DFT results

Crystal  Space group  Case  Functional  Result
orthorhombic Ti2Cu5Ni5  Pmma, #51  2:2 superlattice  DFT-HSE06  volume 11.8 Å³/atom
cubic NbIrNi4  F-43m, #216  -  DFT-r2SCAN  computed band gap 0.00 eV
Rh6CoNi  P4/mmm  1 + 1 superlattice  DFT-PBEsol  spin polarisation near the Fermi level 2.95 %; largest spin moment on one atom 1.793 μB
orthorhombic W2IrRh  Pmma, #51  1:1 superlattice  DFT (LDA)  computed band gap 0.00 eV